Task: estimate the vdW-DF2 result for hexagonal lanthanum sesquioxide(0001) surface (P-3m1, no. 164) (18.6 Å thin film).
Answer: ionisation energy 5.86 eV